DFT results

Si2SeS (P21/m), (001) surface by r2SCAN+rVV10 → specific surface energy 0.19 J/m^2
monoclinic CaCu4P2 (102) surface (P21/c, #14) by r2SCAN → specific surface energy 1.02 J/m^2